Task: estimate the DFT (r2SCAN) result for the (130) surface of ZrRhZn (Cmcm).
Answer: work function 3.9 eV

Q: What does BEEF-vdW, on RPBE's structures give for the (201) surface of Mo2CrB2 (P4/mbm)?
A: The adsorption energy of H by BEEF-vdW is -0.71 eV, the adsorption energy of CO by BEEF-vdW is -1.72 eV and the adsorption energy of H less that of CO by BEEF-vdW is 1.02 eV.

Q: What does r2SCAN+U give for a neutral V vacancy in Fe3CrV4O16 (P2/m) (V-rich)?
A: The formation energy is 10.4 eV.

Task: estimate the DFT (r2SCAN) result for Mn4Fe3Al (Pmmm).
Answer: density 6.68 g/cm³, energy above competing phases 81 meV/atom, cohesive energy 3.83 eV/atom and states at Fermi level 0.49 per eV per atom

Task: estimate the DFT (r2SCAN) result for Fe2Co2NiAl (P-3m1).
Answer: formation energy -0.3 eV/atom

Q: What does DFT (r2SCAN) give for the (001) surface of Gd4Si3S12 (P21/c)?
A: The surface energy is 0.5 J/m2.

Task: estimate the DFT (r2SCAN) result for TaRu2 (Pnma).
Answer: shear modulus 120 GPa and Young's modulus 314 GPa

Q: What does DFT (r2SCAN) give for Fe7RhSe16 (R-3)?
A: The shear modulus is 106 GPa and the Young's modulus is 249 GPa.

Q: What does DFT (PBEsol) give for the (021) surface of Hf3Co (Cmcm) (no spin)?
A: The work function is 3.3 eV.

Q: What does vdW-DF3-opt2 give for ScHO (R-3m)?
A: The density is 3.43 g/cm³ and the energy above competing phases is 51 meV/atom.

Task: estimate the DFT (r2SCAN) result for interstitial Mg in Zr3C2 (R-3m).
Answer: binding energy of one added Mg atom -2.75 eV, voltage for one added Mg atom -1.38 V, volume that one added Mg atom takes up 19.8 Å³ and change of the cell's net moment with one Mg atom added 0.00 μB

Task: estimate the hybrid DFT (HSE06) result for CoTiO3 (R-3).
Answer: net magnetic moment 0.0 μB/atom

Q: What does r2SCAN+rVV10 give for the (011) surface of BaZn2O3 (Immm) (remark: about 1.4 eV more on a face of like energy)?
A: The semilocal electron affinity is 1.00 eV and the semilocal ionisation energy is 3.10 eV.

Q: What does DFT (r2SCAN) give for Ca2Co12Si7 (P-6)?
A: The bulk modulus is 162 GPa.

Task: estimate the RPBE result for Ti3NbIn2 (Cmmm) (remark: −2.98 eV on another face).
Answer: adsorption energy of N by RPBE -2.60 eV

Task: estimate the r2SCAN+rVV10 result for CsSnSe3 (P-1).
Answer: density 5.00 g/cm³, energy above competing phases 39 meV/atom and cohesive energy 3.25 eV/atom
As measured, it has a density of 4.762 g/cm³ (triclinic, single crystal, X-ray density).